Formula; Case; Method; Remark; Result
bare Ru(0001); "reaction [C5H6O2]H* + Ru(EtCp)(NC4H4) → [C5H6O2]Ru(NC4H4)* + EtCpH (Ru(EtCp)(NC4H4) = (ethylcyclopentadienyl)(pyrrolyl)ruthenium) at a full inhibitor layer of acetylacetone (enol) (bound by Hacac → C5H7O2* + ½ H2; 2.5 per nm²), 1.57 nm² cell"; optB88-vdW//r2SCAN+rVV10; "not checked against measurements; from a constrained structure, not a true saddle"; "transition-state energy (relative to the separated reactants) 2.72 eV; activation barrier (from the adsorbed state) 3.84 eV"
a-Al2O3 slab with 7.2 surface OH per nm²; "reaction [C6H6N]* + GaMe3 → Me* + [C6H6N]GaMe2 (GaMe3 = trimethylgallium) at a full inhibitor layer of aniline (bound by aniline + OH* → C6H6N* + H2O; 4.5 per nm²), supercell area of 1.11 nm²"; optB88-vdW//r2SCAN+rVV10; "not checked against measurements; from a constrained structure, not a true saddle; one patch of a glass that a learned potential made; the slab has a lower form"; "transition-state energy (relative to the separated reactants) 1.90 eV; activation barrier (from the adsorbed state) 2.41 eV"
a-SiO2 slab with 4.1 surface OH per nm²; "reaction O-[C6H15Si]* + Ru(EtCp)2 → O-Ru(EtCp)* + [C6H15Si]EtCp (Ru(EtCp)2 = bis(ethylcyclopentadienyl)ruthenium) at a full inhibitor layer of butyl(dimethylamino)dimethylsilane (bound by SiMe2(nBu)(NMe2) + H* → SiC6H15* + C2H7N; 2.1 per nm²), less one molecule per cell,, supercell area of 1.45 nm²"; ωB97M-V//r2SCAN+rVV10; "not checked against measurements; a higher saddle may lie on the way; from a constrained structure, not a true saddle; one patch of a glass that a learned potential made; the slab has a lower form"; "transition-state energy (relative to the separated reactants) 3.17 eV; activation barrier (from the adsorbed state) 4.40 eV"
a-Si3N4 slab terminated by NH2 (4.3 nm⁻²) and NH (4.3 nm⁻²); "reaction N-H* + MoO2Cl2 → N-MoO2Cl* + HCl at a full inhibitor layer of hexafluoroacetylacetone (enol) (bound by Hhfac + NH2* → C5HO2F6* + NH3; 1.7 per nm²), supercell area of 1.16 nm²"; optB88-vdW//r2SCAN+rVV10; "not checked against measurements; its edge-sharing tetrahedra may be unusually reactive; one patch of a glass that a learned potential made; the slab has a lower form"; "transition-state energy (relative to the separated reactants) 0.53 eV; activation barrier (from the adsorbed state) 1.06 eV; reaction energy (from the separated reactants to the adsorbed products) 0.15 eV; reaction energy (from the separated reactants to the separated products) 0.39 eV"
clean a-HfO2; ligand transfer O* + NbF5 → O-NbF4* + F*, which hands F to a top Hf atom (originally bonded to 5 O), cell area 1.19 nm²; rev-vdW-DF2//r2SCAN+rVV10; "not checked against measurements; a higher saddle may lie on the way; one patch of a glass that a learned potential made"; "transition-state energy (relative to the separated reactants) -2.69 eV; reverse barrier 0.21 eV"
clean (110) facet of W; "reaction MoCl5 → MoCl4* + Cl* at a full inhibitor layer of trichloro(propyl)silane (bound by Si(nPr)Cl3 → SiC3H7* + 3 Cl*; 1.3 per nm²), supercell area of 1.48 nm²"; optB88-vdW//r2SCAN+rVV10; "not checked against measurements; from a constrained structure, not a true saddle; the inhibitors move aside, over an unknown barrier"; "transition-state energy (relative to the separated reactants) -5.00 eV; shift of the transition-state energy by the inhibitor (inhibited less uninhibited surface, each at its best site) 0.99 eV"
TiN(100) (clean surface); "reaction [C5H7O2]* + Hf(NMe2)4 → NMe2* + [C5H7O2]Hf(NMe2)3* (Hf(NMe2)4 = tetrakis(dimethylamido)hafnium) at a full inhibitor layer of acetylacetone (enol) (bound by Hacac → C5H7O2* + ½ H2; 3.4 per nm²), less one molecule per cell,, supercell area of 1.78 nm²"; r2SCAN+rVV10; not checked against measurements; "transition-state energy (relative to the separated reactants) 0.61 eV; activation barrier (from the adsorbed state) 1.41 eV"